Computed values

1. TiWP2 (P-3m1), neutral Ti vacancy, 36-atom cell, from the pure elements: BEEF-vdW formation enthalpy 3.25 eV
2. CdZn3S3Se (Cm): PBEsol B0 70 GPa
3. ThRaN2 (P6_3/mmc), Ar(i)⁰, 32-atom supercell, referenced to the pure elements: HSE06 (remark: doubtful: it includes the strain energy of another functional's geometry) formation enthalpy 5.97 eV
4. MAX-phase GaTi2N, Nb(Ti), site fraction 1/16: HISS density of states within about 0.4 eV of the Fermi energy 0.291 states/eV per atom
5. Bi5SbSe3Te6 (Cm), nanosheet, 2 layers thick: HSE06+D3(BJ) calculated energy band gap 0.85 eV
6. Ni2Nb3 (I4/mmm): r2SCAN average volume per atom 15.1 Å3/atom
7. Sn3Cu2Au (P-3m1), O(i)⁰, periodic cell with 36 atoms: r2SCAN largest host-atom relaxation distance 0.365 Å
8. Mg2Cd3S5 (R3m), Cu substituting for Mg (site 1 of 2), 1 in 8: PBEsol+D3(BJ) total spin moment per cell 0.975 Bohr magnetons, highest spin moment of any atom 0.339 Bohr magnetons